DFT results

## ordered In$_{0.2}$Al$_{0.8}$P$_{0.4}$As$_{0.6}$(100) surface (space group Imm2, #44), 8.0 Å thick
MS2 results
ionization energy: 5.3 eV

## ordered Ga$_{0.2}$Al$_{0.8}$P$_{0.8}$As$_{0.2}$(010) surface (space group Imm2, #44), 9.7 Å thick
mTASK results
ionization energy: 5.6 eV